1. Ga4As2O9 [Pbam]: r2SCAN calculated density 5.15 g/cc, energy above the lowest-energy combination of other phases 11 meV per atom, cohesive energy per atom 4.65 eV/atom
2. Li3Ga7Ge6N16 [No. 173]: r2SCAN calculated density 5.43 g/cc, energy above the lowest-energy combination of other phases 7 meV per atom, cohesive energy per atom 4.42 eV/atom